First-principles data

At the ωB97M-V//ωB97X-D3(BJ) level, the gas-phase dissociative ionization e⁻ + tBu → CMe2⁺ + CH3 + 2 e⁻ (parent molecule: tert-butyl radical) (remark: not checked against measurements) shows a minimum energy thermochemically required for the reaction at 0 K of 11.49 eV.
At the PBE0-D3(BJ)//ωB97X-D3(BJ) level, the gas-phase dissociative ionization e⁻ + Si(OH)(OtBu)2 → Si(OtBu)2⁺ + OH + 2 e⁻ (remark: not checked against measurements) shows a minimum energy thermochemically required for the reaction at 0 K of 11.19 eV.